According to r²SCAN+rVV10, LiCaBN2 (space group No. 129) has a D_calc of 2.30 g/cm3, an energy above the lowest-energy combination of other phases of 53 meV/atom and a cohesion energy of 5.16 eV per atom. According to DFT-r2SCAN, Th6MgZnC2 (space group No. 225) has a D_calc of 9.52 g/cm3, an energy above the lowest-energy combination of other phases of 65 meV/atom, a cohesion energy of 5.57 eV per atom and a N(E_F) of 0.66 per eV per atom. At the DFT-r2SCAN level, Cs2MgI2Br2 (space group No. 139) shows a D_calc of 4.10 g/cm3, an energy above the lowest-energy combination of other phases of 10 meV/atom and a cohesion energy of 2.94 eV per atom. At the DFT-r2SCAN level, Si(CN2)2 (space group P-4n2) shows a D_calc of 1.46 g/cm3, an energy above the lowest-energy combination of other phases of 214 meV/atom and a cohesion energy of 5.80 eV per atom. At the r²SCAN+U level, barium monoferrite (BaFe2O4) (space group No. 5) shows a D_calc of 4.52 g/cm3. In the lab, BaFe2O4 (hexagonal, P63/mmc) shows a density of 4.78 g/cm³ (298 K, X-ray). At the DFT-r2SCAN level, Na2Au2Ge (space group No. 43) shows a D_calc of 7.52 g/cm3, a cohesion energy of 2.92 eV per atom and a N(E_F) of 0.04 per eV per atom. According to r²SCAN+U, iron(III) oxide (Fe2O3) (space group No. 5) has a D_calc of 4.86 g/cm3. As measured, Fe2O3 (hematite, R-3c) has a density of 5.2 g/cm³ (298 K). According to DFT-r2SCAN, Eu2Pd5AuH (space group Ima2) has a D_calc of 11.33 g/cm3, an energy above the lowest-energy combination of other phases of 31 meV/atom, a cohesion energy of 3.99 eV per atom and a N(E_F) of 1.15 per eV per atom. At the DFT-PBE level, LuOs2 (space group No. 227) shows a D_calc of 17.45 g/cm3, an energy above the lowest-energy combination of other phases of 58 meV/atom, a cohesion energy of 7.29 eV per atom and a N(E_F) of 1.14 per eV per atom. At the DFT-r2SCAN level, Pd3Bi (space group I-4) shows a D_calc of 12.16 g/cm3, an energy above the lowest-energy combination of other phases of 78 meV/atom, a cohesion energy of 3.81 eV per atom and a N(E_F) of 0.45 per eV per atom. At the DFT-r2SCAN level, CrNi3B5 (space group No. 63) shows a D_calc of 6.63 g/cm3, an energy above the lowest-energy combination of other phases of 16 meV/atom, a cohesion energy of 5.66 eV per atom and a N(E_F) of 0.26 per eV per atom. At the DFT-r2SCAN level, CeCoZn (space group No. 62) shows a D_calc of 8.19 g/cm3, an energy above the lowest-energy combination of other phases of 8 meV/atom, a cohesion energy of 3.68 eV per atom and a N(E_F) of 0.93 per eV per atom.